{"formula": "1T-VS2", "sg": "P-3m1", "xc": "r2SCAN+D3(BJ)", "volume per atom [Å3/atom]": 16.8}
{"formula": "NbBiS2Se2", "sg": "Pm", "xc": "PET-OMat-S+D3(BJ) (machine-learned potential)", "min. optical phonon freq. at Γ (imag. as negative) [cm⁻¹]": -54.96}
{"formula": "Pd3Rb2Se4 (010)", "sg": "Fddd", "case": "5.7 Å film", "xc": "PET-OMat-S (machine-learned potential)", "surface energy γ [J/m^2]": 0.57}
{"formula": "spinel MgIn2O4", "sg": "Fd-3m", "xc": "HSE06", "calculated largest eigenvalue gap in the neighborhood of the Fermi level [eV]": 3.559, "calculated HOMO-LUMO gap [eV]": 3.559}
{"formula": "Pd6Si2Ge", "sg": "P-6", "xc": "GGA-PBE", "density [g/cm³]": 9.567, "average nearest-neighbour interatomic distance [Å]": 2.501, "unit cell dimension a [Å]": 6.627, "c lattice constant [Å]": 3.501, "avg. distance from Si to its 9 NNs [Å]": 2.531, "avg. distance from Ge to its 9 NNs [Å]": 2.692}
{"formula": "TiSi3O8", "sg": "P-4", "xc": "GGA-PBEsol", "density [g/cm³]": 2.069, "average nearest-neighbour interatomic distance [Å]": 1.638, "unit cell dimension a [Å]": 5.213, "c lattice constant [Å]": 7.682, "avg. distance from Si to its 4 NNs [Å]": 1.625, "avg. distance from Ti to its 4 NNs [Å]": 1.794}
{"formula": "WTaGeSi3", "sg": "Amm2", "xc": "GGA-PBE", "density of states N(E) averaged over approximately E_F ± 0.4 eV [states/eV per atom]": 0.263}
{"formula": "half-Heusler NiTiSi", "xc": "GGA-PBEsol", "min. optical phonon freq. at Γ (imag. as negative) [cm⁻¹]": 305.5, "birefringence Δn (n_e − n_o)": 0.000}
{"formula": "Ge3Si3N8", "sg": "P-6", "case": "C substituting for N (next to 3 Ge), 1 in 16", "xc": "GGA-PBEsol", "ΔE_sub [eV]": 2.88}
{"formula": "ordered TiSi0.5Ge0.5", "sg": "Pm", "case": "As_Si defect (site 1 of 4), 1 in 8", "xc": "GGA-PBEsol", "unit cell dimension a [Å]": 7.466, "b-axis length [Å]": 3.632, "c lattice constant [Å]": 8.908, "mean dopant–neighbour distance over the 12 closest atoms [Å]": 2.806, "ΔV/V (per-atom volumes) [%]": 0.731}
{"formula": "Ni5Co2Fe", "sg": "Pm", "xc": "LAK", "density of states N(E) averaged over approximately E_F ± 0.4 eV [states/eV per atom]": 0.809, "spin polarization around the Fermi energy [%]": -69.41, "largest on-site spin moment [μ_B]": 2.991}
{"formula": "anhydrite (CaSO4)", "sg": "Cmcm", "case": "(001) surface, 14.0 Å film", "xc": "r2SCAN+D3(BJ)", "calculated direct band gap [eV]": 6.978}
{"formula": "BiSbI6", "sg": "R3", "xc": "PET-OMat-S+D3(BJ) (machine-learned potential)", "formation energy [eV/atom]": -0.73}
{"formula": "B2AsSb", "sg": "R3m", "xc": "GGA-PBE", "unit cell dimension a [Å]": 3.577, "c lattice constant [Å]": 17.55, "density [g/cm³]": 5.591, "average nearest-neighbour interatomic distance [Å]": 2.134, "smallest interatomic separation [Å]": 2.072}
{"formula": "YTaCl8", "sg": "P2", "xc": "PBE+D3(BJ)", "calculated bandgap energy [eV]": 2.01}
{"formula": "Bi2Sb2S3Te3", "case": "Ge_Sb defect (site 1 of 2) in a sheet, 1 in 4", "xc": "PW91", "E_vac − E_F [eV]": 5.37}
{"formula": "InSbTeSe2", "case": "isolated sheet", "xc": "r²SCAN", "remark": "doubtful: it includes the strain energy of another functional's geometry", "enthalpy of mixing from the two-dimensional end members InSbSe3 and InSbTe3 of the same structure type [meV per atom]": 2.885}
{"formula": "Hg2Zn7S3Te6", "sg": "Cm", "xc": "GGA-PBE", "volume per atom [Å3/atom]": 27.6}
{"formula": "Hf4CN", "sg": "Cmmm", "case": "(100) surface, 15.0 Å film", "xc": "GGA-PBEsol", "average nearest-neighbour interatomic distance [Å]": 2.217, "separation of the film's two opposite outermost atomic planes [Å]": 13.99, "smallest interatomic separation [Å]": 2.162}
{"formula": "L12 Zn3Ti (111)", "case": "11.1 Å film", "xc": "MS2", "calculated bandgap energy [eV]": 0.00}
{"formula": "YCN (010)", "sg": "C2/m", "case": "5.6 Å film", "xc": "SevenNet-l3i5 (machine-learned potential)", "surface energy γ [J/m^2]": 1.05}
{"formula": "Ga6TeSe5", "sg": "Cm", "case": "isolated sheet, 1 layer", "xc": "SevenNet-l3i5+D3(BJ) (machine-learned potential)", "energy of cleavage [J/m^2]": 0.29}
{"formula": "Ca2SrF6", "sg": "Immm", "xc": "PET-MAD-S 1.6+D3(BJ) (machine-learned potential)", "min. optical phonon freq. at Γ (imag. as negative) [cm⁻¹]": 133.0}
{"formula": "hcp zirconium", "case": "Nb_Zr defect, 1 in 36", "xc": "r²SCAN", "unit cell dimension a [Å]": 3.237, "c lattice constant [Å]": 5.143, "mean dopant–neighbour distance over the 12 closest atoms [Å]": 3.173, "ΔV/V (per-atom volumes) [%]": -0.729}